Simulation summary

Q: What does r²SCAN molecular dynamics give for one impact of a neutral 50 eV Ar atom on H-terminated Si(111) with 7.8 H per nm² replaced by Cl (0° incidence, line of flight 1.72 Å from Cl located 2.1 Å above the top and 1.72 Å from Si located at the top, surface temperature 0 K, depths relative to the host's highest atom, below positive) (remark: one trajectory, not a mean)?
A: The slab KE at t = 27.2 fs is 4.95 eV, the slab KE at t = 31.9 fs is 5.85 eV, the slab KE at t = 61.5 fs is 9.67 eV, the slab KE at t = 161.5 fs is 13.63 eV, the slab KE at t = 368.5 fs is 10.74 eV and the slab KE at t = 614.5 fs is 7.39 eV.